Computed values

A two-dimensional structure of Ni$_2$AsSe$_2$ (180°-twisted bilayer, Se-on-As stacking) was studied in MVS, where its mean density of states in a window of roughly ±0.2 eV centred on E$_F$ equals 0.469 states/eV per atom.

Within HSE12, NbSeS (R3m) (2 + 2 superlattice) is found to have a theoretical energy gap of 0.00 eV.